DFT (r2SCAN) gives the (0001) surface of Zr3Au2N2 (P6_3/mmc, no. 194) an electron work function of 4.04 eV.
DFT (r2SCAN) gives the (113) surface of ZrCoGaAl4 (P4/mmm) (no spin) an electron work function of 4.29 eV.